formula	space group	case	functional	result
B₂CaO₆Ti	R3̄, No. 148	temperature: 300	r2SCAN meta-GGA	r2SCAN-BTE phonon thermal conductivity at 300 K, maximised over all directions 10.15 W m⁻¹ K⁻¹; mean κ_lat at 300 K with no phonon–isotope scattering (r2SCAN phonon BTE) 9.02 W m⁻¹ K⁻¹; r2SCAN BTE 4ph share of heat-carrying phonon scattering at T = 300 K 4.8 %; mean free path above which phonons carry half of the heat at 300 K (Boltzmann transport, r²SCAN) 22.8 nm; lattice thermal conductivity κa at 300 K from r2SCAN BTE calculations 10.15 W m⁻¹ K⁻¹; r2SCAN lattice thermal conductivity κL in the b direction at 300 K from the phonon Boltzmann equation 10.15 W m⁻¹ K⁻¹
AlPSeZn	Pmn2₁, No. 31	temperature: 300	r²SCAN+rVV10	r2SCAN-BTE phonon thermal conductivity at 300 K, maximised over all directions 18.43 W m⁻¹ K⁻¹; mean κ_lat at 300 K with no phonon–isotope scattering (r2SCAN phonon BTE) 16.65 W m⁻¹ K⁻¹; r2SCAN BTE 4ph share of heat-carrying phonon scattering at T = 300 K 9.5 %; mean free path above which phonons carry half of the heat at 300 K (Boltzmann transport, r²SCAN) 206.7 nm; lattice thermal conductivity κa at 300 K from r2SCAN BTE calculations 18.43 W m⁻¹ K⁻¹; r2SCAN lattice thermal conductivity κL in the b direction at 300 K from the phonon Boltzmann equation 13.97 W m⁻¹ K⁻¹
MgTe	F4̄3m, No. 216	-	r2SCAN meta-GGA	r2SCAN-BTE phonon thermal conductivity at 300 K, maximised over all directions 18.18 W m⁻¹ K⁻¹
K4Hf5O12	P-3m1	-	r2SCAN meta-GGA	r2SCAN-BTE phonon thermal conductivity at 300 K, maximised over all directions 4.47 W m⁻¹ K⁻¹
C₃In₂N₆	R3̄c, No. 167	-	r2SCAN meta-GGA	r2SCAN-BTE phonon thermal conductivity at 300 K, maximised over all directions 6.59 W m⁻¹ K⁻¹
Ba₃OP₃Ta	Pnma, No. 62	-	r²SCAN+rVV10	r2SCAN-BTE phonon thermal conductivity at 300 K, maximised over all directions 2.73 W m⁻¹ K⁻¹
chalcopyrite CuGaSe2	I-42d	temperature: 300	r2SCAN meta-GGA	r2SCAN-BTE phonon thermal conductivity at 300 K, maximised over all directions 8.70 W m⁻¹ K⁻¹; mean κ_lat at 300 K with no phonon–isotope scattering (r2SCAN phonon BTE) 8.37 W m⁻¹ K⁻¹; r2SCAN BTE 4ph share of heat-carrying phonon scattering at T = 300 K 15.3 %; mean free path above which phonons carry half of the heat at 300 K (Boltzmann transport, r²SCAN) 293.2 nm; lattice thermal conductivity κa at 300 K from r2SCAN BTE calculations 8.09 W m⁻¹ K⁻¹; r2SCAN lattice thermal conductivity κL in the b direction at 300 K from the phonon Boltzmann equation 8.09 W m⁻¹ K⁻¹
AgZn2GaO4	I-42m	-	r2SCAN meta-GGA	r2SCAN-BTE phonon thermal conductivity at 300 K, maximised over all directions 3.85 W m⁻¹ K⁻¹